Crystal & Space group & System & Theory & Remark & m$_e$* [m_e] \\
\hline
C8H4N2 & P21/c & - & r2SCAN+D3(BJ) & - & 2.33 \\
KO (potassium peroxide) & Cmce & [100] axis strained uniaxially by -1.5% & mBJ & doubtful: the pseudopotential, basis or grid may have caused an error & 1.35 \\
GeGaPSe & P3m1 & - & rev-vdW-DF2 & doubtful: the gap is so narrow that the bands may be inverted & 0.23 \\
MoF6 & Im-3m & at 6 GPa & r²SCAN & doubtful & 4.71 \\
K$_2$PdH$_6$ & Fm$\bar{3}$m & - & SOGGA & - & 0.58 \\
WMoS$_3$Se & - & nanosheet, uniaxial ΔL/L$_0$ = +2% along the in-plane direction orthogonal to a shortest lattice vector & optB86b-vdW & - & 0.39 \\
OsIn$_3$ & P4$_2$/mnm & - & GGA-PBEsol & - & 0.54 \\
Mg$_2$LuBiO$_6$ & R3 & - & HSEsol & - & 0.46 \\
Cd8Mg2SeSTe8 & P1 & at 6 GPa & GGA-PBEsol & - & 0.11 \\
KLiInAs & R3m & - & r²SCAN & doubtful & 0.34 \\
AuCl$_3$ (gold(III) chloride) & P2$_1$/c & -0.5% biaxial strain parallel to (001) & rev-vdW-DF2 & - & 1.76 \\
C$_2$H$_8$N$_2$ & P2$_1$/c & at 2 GPa & HSE06+D3 & - & 0.60 \\
Cu$_4$ZnCdSi$_2$S$_4$Se$_4$ & P1 & [010] axis strained uniaxially by -1% & r²SCAN & - & 0.18 \\
C$_{24}$H$_{56}$BiI$_9$N$_4$ & P$\bar{1}$ & [010] axis strained uniaxially by +1.5% & HSE & - & 4.84 \\
zinc-blende BeS & F-43m & -1% biaxial strain in the (001) plane & r²SCAN & - & 0.36 \\
C$_6$H$_{14}$P$_4$O$_4$Te$_2$ & P$\bar{1}$ & +1.2% biaxial strain parallel to (001) & r2SCAN+D3(BJ) & - & 0.96 \\
RbLi2BrCl2 & Immm & -1.6% uniaxial strain along [010] & TASK & - & 0.47 \\
Mg$_2$SiGeP$_2$As$_2$ & P1 & P1-ordered, unlike-pair fraction 58% & PBEsol+D3(BJ) & - & 0.56 \\
BaMgF$_4$ (barium magnesium fluoride) & Cmcm & uniaxial strain ∥ [010]: +3%, transverse dimensions constant & GGA-PBEsol & - & 0.51 \\
ZrP$_2$O$_6$Cl$_2$ & P$\bar{3}$m1 & - & rev-vdW-DF2 & doubtful & 1.27 \\
SnMn$_2$F$_6$ & P$\bar{3}$1m & - & GGA-PBEsol & - & 0.62 \\
InGaO$_3$ & Cmc2$_1$ & +2% biaxial strain in (010), no Poisson relaxation & LAK & - & 0.26 \\
Al$_2$CuAgO$_4$ & P$\bar{6}$m2 & - & r²SCAN & - & 0.78 \\
La$_2$YAg$_3$O$_6$ & C2/m & - & GGA-PBEsol & - & 0.70 \\